DFT results

gaseous CrCp(CO)(NO) (name: carbonyl(cyclopentadienyl)(nitrosyl)chromium) was studied in ωB97M-V//ωB97X-D3(BJ) (remark: spin-contaminated), where its contribution of chromium 3d atomic orbitals to the molecular orbital holding the excess electron in the relaxed anion equals 53 %, its contribution of carbon 2p atomic orbitals to the molecular orbital holding the excess electron in the relaxed anion equals 29 %, its contribution of oxygen 2p atomic orbitals to the molecular orbital holding the excess electron in the relaxed anion equals 16 % and its r.m.s. radius of the attached electron's orbital in the geometry-optimised anion equals 1.6 Å.
gaseous CrO2(NEtMe)2 (name: bis(ethylmethylamido)dioxochromium) was studied in ωB97M-V//ωB97X-D3(BJ), where its contribution of chromium 3d atomic orbitals to the molecular orbital holding the excess electron in the relaxed anion equals 55 %, its contribution of nitrogen 2p atomic orbitals to the molecular orbital holding the excess electron in the relaxed anion equals 18 %, its contribution of oxygen 2p atomic orbitals to the molecular orbital holding the excess electron in the relaxed anion equals 17 % and its r.m.s. radius of the attached electron's orbital in the geometry-optimised anion equals 1.5 Å.